First-principles data

According to r2SCAN and r2SCAN+rVV10, Hg3BeTe4 in I-42m has an ε(0) of 19.2. Experiment gives SrGa2O4 (phase not stated) a static permittivity of 9.2 (ceramic, at microwave frequency, sintered at 1275 C). At the r²SCAN level, SrGa2O4 (strontium gallate) in P21 shows an ε(0) of 9.5. At the r2SCAN and r2SCAN+rVV10 level, Au2SnF8 in P-1 shows an ε(0) of 6.6. At the r2SCAN+U and HSE06 level, Ni2InSbO6 in R3 shows an ε(0) of 10.4. According to r2SCAN and r2SCAN+rVV10, K2SeBr6 in P4/mnc (remark: has imaginary modes) has an ε(0) of 9.6. According to r2SCAN and HSE06, A-site-ordered perovskite SrCu3Sn4O12 has an ε(0) of 12.1. According to r2SCAN+U, Sr3Ni2O5 in Immm has an ε(0) of 12.7. At the r2SCAN and HSE06 level, EuMoO4F in P21/c shows an ε(0) of 10.5. According to r²SCAN, Mg2ZnMoO6 in R3 has an ε(0) of 15.2. According to r2SCAN and r2SCAN+rVV10, β-thorium chloride has an ε(0) of 9.5. At the r²SCAN level, CaMg2CrN4 in Pmn21 shows an ε(0) of 11.6. At the r2SCAN and r2SCAN+rVV10 level, ordered InSe0.75S0.25 in P63mc shows an ε(0) of 9.4. As measured, Bi2S3 (Pnma) has a static permittivity of 100 (single crystal). According to r2SCAN and r2SCAN+rVV10, Bi2S3 (bismuth sulphide) in C2/m has an ε(0) of 59.3. At the r²SCAN level, MgZn3S4 in P-43m shows an ε(0) of 8.0. According to r²SCAN, Zn2B2O5 in P-1 has an ε(0) of 11.3. In experiments on SmPO4 (P21/c), the static permittivity is 11.1 (ceramic, microwave frequency). At the r²SCAN level, monoclinic samarium(III) phosphate shows an ε(0) of 11.0. At the r²SCAN level, AgBi2SbO6 in R3 shows an ε(0) of 31.0. According to r²SCAN, Sr3In(BO3)3 in R-3 has an ε(0) of 10.4. When GaTe (C2/m) is measured, the static permittivity is 9.7 (along c). According to r2SCAN and r2SCAN+rVV10, GaTe (gallium monotelluride) in R3m has an ε(0) of 10.2. At the r2SCAN+U and HSE06 level, Ca3CoIrO6 in C2/c shows an ε(0) of 14.3. At the r2SCAN+U and HSE06 level, pyrochlore Er2Mn2O7 shows an ε(0) of 19.3. According to r²SCAN, cubic perovskite caesium magnesium fluoride has an ε(0) of 7.1. At the r2SCAN and HSE06 level, Ag3Hf2F14 in P-1 shows an ε(0) of 8.1. At the r²SCAN level, ordered CuGa0.5Al0.5SeS in C2 shows an ε(0) of 9.5.